Simulation summary

## PdAuAgIn in I-4m2, (100) surface, 10.4 Å film
r2SCAN+SOC results
remark: doubtful: it includes the strain energy of another functional's geometry
surface energy: 1.0 J/m²

## tetragonal La4Y4Sc in I4/mmm, (001) facet, 7.6 Å film
PBEsol results
surface energy: 0.9 J/m²